At the PBEsol on r2SCAN+rVV10 geometries level, a free-standing (011) slab of polar orthorhombic (Pca21) ZrO₂ with 6 cation layers (c as the polar axis, 1×2 slab, 1 O²⁻ removed from the negative side and placed on the positive side in each 76 Å² cell) (remark: not checked against measurements; the bare film is only metastable) shows a reaction energy per pair of charges placed on the surfaces, relative to the clean slab (negative if favourable) of -2.050 eV.

According to r2SCAN+rVV10, a slab model of the tetragonal Hf₀.₅Zr₀.₅O₂ (100) surface (P42/nmc, free-standing, 8 cation layers) (alternating Hf/Zr planes, NH replacing O at a coverage of 3 per 37 Å² per side, indexed to a 3.6 × 3.6 × 5.2 Å cell) (remark: not checked against measurements; the bare film is only metastable; it may have no barrier to the lower form; only metastable) has a reaction energy relative to the bare film per O replaced by NH, with NH₃ consumed and H₂O released (negative if favorable) of 0.881 eV.